Computed values

CsB3H8 [Cmcm], neutral H vacancy (site 2 of 3), 72-atom cell, from the pure elements by DFT-PBEsol → formation enthalpy 1.56 eV
CaSnBr<sub>4</sub> [No. 12], neutral Ca vacancy, relative to the pure elements, supercell of 36 atoms by r²SCAN+rVV10 → formation enthalpy 6.42 eV
In<sub>4</sub>Bi<sub>3</sub> [No. 148], neutral Bi-on-In antisite (site 1 of 3), In-rich case, periodic cell with 28 atoms by DFT (LDA) (remark: doubtful: it includes the strain energy of another functional's geometry) → formation enthalpy 0.07 eV
Mg5Zn [R32], neutral Mg-on-Zn antisite, 48-atom cell, Zn-rich by PET-MAD-S 1.6 (machine-learned potential) → formation enthalpy 0.02 eV
YbGa<sub>2</sub>Al<sub>2</sub> [No. 139], neutral N interstitial, relative to the pure elements, supercell of 25 atoms by DFT-r2SCAN (remark: doubtful) → formation enthalpy -0.08 eV
Ti2SiAsTe2, neutral As-on-Ti antisite in a sheet, 24-atom cell, from the pure elements by DFT-r2SCAN → formation enthalpy 3.80 eV
CoNiZnGe [No. 216], neutral Ge-on-Co antisite, relative to the pure elements, supercell of 32 atoms by DFT-PBEsol → formation enthalpy 2.03 eV
RhAuCu4 [F-43m], neutral Cu-on-Rh antisite, 24-atom cell, from the pure elements by DFT-PBEsol → formation enthalpy 0.14 eV